Computed values

r2SCAN run on regular Si-O bond near the interface of SiO2-covered polar Al0.25Ga0.75N faces, 1.6 Å into the amorphous SiO2 from interface 1, the metal face, (0001), of Al0.25Ga0.75N against SiO2, total charge 0, reaction: Si-O + HF → Si-F + H-O (remark: one path at one site in one model; may include a change elsewhere in the stack; only H's modes are counted, with one too many at the saddle; not checked against measurements) finished: change in forward barrier height due to zero-point energy, for hydrogen = 0.050 eV, ZPE correction to Ea,fwd with D in place of H = 0.035 eV, ΔE_ZPE,rev (H) = -0.033 eV, ZPE correction to the reverse activation energy (D) = -0.024 eV, ΔE_ZPE (reaction, H) = 0.083 eV, reaction ZPE change, products minus reactants, with D = 0.059 eV